Calculated properties

## Sc4Hf3ZrFe16 (P-43m)
r2SCAN results
V/N: 14.6 Å^3/atom

## double perovskite Ba2LuNbO6, neutral missing O atom (VO)
r2SCAN results
change in total cell magnetization due to one vacancy: 0.00 μB